According to PBEsol, Cl(S) in a sheet of HfS₂Se₂Sn (doped with 8.33% chlorine) has a DOS within ~0.4 eV of E_F of 0.098 states/eV per atom.
According to LDA, C₈Ta₇Ti (Pmmm, orthorhombic) has a DOS within ~0.4 eV of E_F of 0.311 states/eV per atom.
According to PBEsol, Vac(O)⁰ (next to 2 Nb) in Ba₂NbO₆Ti (P4/mmm, tetragonal) (30-site supercell) has a DOS within ~0.4 eV of E_F of 0.322 states/eV per atom.
At the WC level, Ta3TiC4 (C2/m) shows a DOS within ~0.4 eV of E_F of 0.311 states/eV per atom.
According to r2SCAN, Bi(Ge) (9-fold site) in Ge₃Nb₅ (I4/mcm, tetragonal) (doped with 8.33% bismuth) has a DOS within ~0.4 eV of E_F of 0.441 states/eV per atom.
According to PBEsol, a neutral Al-on-Ni antisite (site 2 of 2) in Ru3IrNi2Al6 (P4mm) (24-atom cell) has a DOS within ~0.4 eV of E_F of 0.355 states/eV per atom.
At the PBE level, W(Nb) in NbS₄Sb (P6̄m2, hexagonal) (1 out of 4) shows a DOS within ~0.4 eV of E_F of 0.482 states/eV per atom.
At the PBE level, Bi substituting for Si (site 2 of 4) in Zr4RuPt3Si4 (Pm) (1 in 8) shows a DOS within ~0.4 eV of E_F of 0.480 states/eV per atom.
According to revTPSS, C₅GePb₂Si₄ (Pm, monoclinic) has a DOS within ~0.4 eV of E_F of 0.142 states/eV per atom.
At the PW91 level, Vac(C)⁰ (site 2 of 2) in C₂NTa₆ (P312, trigonal) (27-site supercell) shows a DOS within ~0.4 eV of E_F of 0.375 states/eV per atom.
According to LDA, P(C) in CHfNZr (R3m, rhombohedral) (1 out of 7) has a DOS within ~0.4 eV of E_F of 0.254 states/eV per atom.
At the PBE level, Alᵢ⁰ in AlCZr₂ MAX phase (32-site supercell) shows a DOS within ~0.4 eV of E_F of 0.345 states/eV per atom.
At the RPBE+D3 level, ordered Ba₀.₅Sr₀.₅Ag₂As₂ (I4₁/amd, tetragonal) shows a DOS within ~0.4 eV of E_F of 0.351 states/eV per atom.
At the PBEsol level, C(N)⁰ in CNNb₂ (R3̄m, rhombohedral) (28-site supercell) shows a DOS within ~0.4 eV of E_F of 0.347 states/eV per atom.
According to GFN1-xTB (tight binding), SnSi5C3Ge3 (P3m1) has a DOS within ~0.4 eV of E_F of 0.106 states/eV per atom.
At the PBEsol level, Si(Sn)⁰ (next to 1 Ge and 3 Si) in GeSiSn (P3m1, trigonal) (24-site supercell) (remark: doubtful) shows a DOS within ~0.4 eV of E_F of 0.055 states/eV per atom.